Within r2SCAN+rVV10, cubic Cl₆Rb₂S (Fm-3m, no. 225) is found to have a net magnetic moment μ of 0.00 Bohr magnetons per atom.
Within r2SCAN, orthorhombic CaCoC₂H (Amm2, no. 38) is found to have a maximum on-site magnetic moment of 0.90 μB, a saturation magnetization of 0.00 T, a magnitude of the spin polarisation P at the Fermi energy of 0.0 % and a ferromagnetic stabilization energy relative to the lowest competing magnetic order of -4.9 meV per magnetic atom.
In the lab, CrN (fcc, Fm-3m) shows a density of 6.12 g/cm³. In the lab, CrN (rock-salt, Fm-3m) shows a cohesive energy of 5.15 eV per atom. hexagonal chromium nitride (CrN) (P6₃mc, no. 186) was studied in PBE, where its crystallographic density D_x equals 6.69 g/cc, its E_compound − E_competing phases equals -138 meV atom⁻¹, its cohesive energy equals 5.21 eV per atom and its DOS(E_F) equals 0.50 per eV per atom.
Within r2SCAN, rhombohedral KNbO₂ (potassium niobium oxide) (R-3m, no. 166) is found to have a net magnetic moment μ of 0.00 Bohr magnetons per atom.
SrSi2 (P4332) was studied in r2SCAN+rVV10, where its modulus of rigidity (G) equals 36 GPa and its modulus of elasticity in tension equals 91 GPa.
Within r2SCAN, monoclinic TlFe₂Se₂ (thallium iron selenide) (C2/m, no. 12) is found to have a crystallographic density D_x of 7.33 g/cc and a cohesive energy of 3.65 eV per atom.
tetragonal cadmium sulfate (CdSO₄) (I4₁/a, no. 88) was studied in r2SCAN, where its net magnetic moment μ equals 0.00 Bohr magnetons per atom.
Within PBE, Ca2Hf5O12 (P1) is found to have a V/N of 12.8 Å^3/atom.
Within r2SCAN+rVV10, TlBiS2 (C2/c) is found to have a net magnetic moment μ of 0.00 Bohr magnetons per atom.
monoclinic TlScZrS₆ (thallium scandium zirconium sulfide) (C2/c, no. 15) was studied in HSE06, where its calculated lowest direct bandgap equals 1.90 eV.
CaLa2Pt3Bi4 (I-42d) was studied in r2SCAN, where its V/N equals 26.5 Å^3/atom.
rhombohedral Lu₂Ni₁₄As₃ (lutetium nickel arsenide) (R-3m, no. 166) was studied in r2SCAN, where its net magnetic moment μ equals 0.00 Bohr magnetons per atom.
TlCuHfTe3 (Cmcm) was studied in r2SCAN+rVV10, where its E_form equals -0.62 eV per atom.
Within r2SCAN+U, monoclinic Br₅CoFSn (P2₁, no. 4) is found to have a crystallographic density D_x of 4.19 g/cc and an E_compound − E_competing phases of 30 meV atom⁻¹.
cubic K₂TiIrO₆ (potassium titanium iridium oxide) (Fm-3m, no. 225) was studied in r2SCAN, where its net magnetic moment μ equals 0.00 Bohr magnetons per atom.
triclinic LiClO₄·H₂O (P1, no. 1) was studied in r2SCAN+rVV10, where its crystallographic density D_x equals 1.72 g/cc and its cohesive energy equals 3.22 eV per atom.